r2SCAN+rVV10 run on single Co adatom on Au-substituted Ru(0001) (Au in 1/4 of the top layer) (remark: the slab's magnetism may be an artefact; the added element's arrangement is assumed) finished: nearest-neighbor Ru distance at the lowest-energy site = 2.41 angstrom, Δz from the clean surface's topmost atom, at the most stable binding site = 1.46 angstrom, net atomic charge from Bader analysis at the most stable site = 0.27 e, absolute value of the Hirshfeld-projected spin moment on the adatom, most stable site = 2.26 Bohr magnetons